[DFT-LDA] LiTaS3 (Amm2, orthorhombic): volume = 21.6 Å³/atom
[PBE+D3(BJ)] NbWS3Te (Pmm2, orthorhombic), uniaxially strained by +2.4% along [001]: longest distance from Te to its first shell of neighbours = 2.788 Å, mean transverse strain = -0.563 %
[GFN1-xTB (tight binding)] ZrSi4C5 (I-4, tetragonal) (remark: doubtful): hole mass (harmonic mean over directions) = 4.514 m_e
[PET-OMAD-S (machine-learned potential)] cubic Na3SbSe4 (I-43m): bulk modulus = 21 GPa
[GGA-PBEsol] LuScSi2O7 (C2/c), C2 order with 33% unlike pairs: formation energy = -3.28 eV/atom
[RPBE] YOCl, nanosheet: electron affinity = 2.29 eV
[GGA-PBEsol] BaSrZr2O6 (R3m, rhombohedral), (0001)-plane biaxial strain: +1.5%: hole mass (harmonic mean over directions) = 1.319 m_e, energy relative to the unstrained cell = 5.416 meV/atom, mean in-plane stress, positive in tension = 4.186 GPa
[DFT-LDA] HfMo2ReS8 (P3m1, trigonal), under uniaxial strain of -4.5% in the [0001] direction, other dimensions fixed: calculated band gap = 0.00 eV